Calculated properties

Compound & System & Functional & Remark & ¹¹⁵In NMR quadrupolar coupling parameter C_Q [MHz] & Quadrupolar asymmetry parameter η$_{Q}$ \\
\hline
low-density amorphous InGaZnO$_{4}$ (5.53 g/cm³) & In atom (bonded to 6 O at 2.08 to 2.36 Å), defect-free, melt-quenched sample 8 & r2SCAN & such values missed their lab check, which had only other elements; a learned potential made the glass & -155 & 0.56 \\